Computed values

CrAl3 in No. 139 by r2SCAN -> net magnetization 0.0 μB/atom
Ni2Fe2Co2Pd in No. 8, R3m order with 25% unlike pairs by r2SCAN -> net magnetization 1.6 μB/atom
Mn2NiO8 in No. 147, spins up-up-down by mTASK -> net magnetization 0.1 μB/atom
MnCo2Ni9 in No. 123 by LDA -> net magnetization 1.0 μB/atom